1. Ce2AsON (space group I-4m2): DFT (r2SCAN) E_f -2.25 eV atom⁻¹